In<sub>4</sub>NiSr (Cmcm, #63), (110) surface plane, 4.3 Å thick film
functional: DFT-PBEsol
E<sub>surf</sub>: 0.89 J m⁻²

In<sub>2</sub>ZnGeN<sub>4</sub> (I-42m, #121), (100) surface plane, 11.9 Å thick film
functional: PET-OMAD-S (machine-learned potential)
E<sub>surf</sub>: 2.36 J m⁻²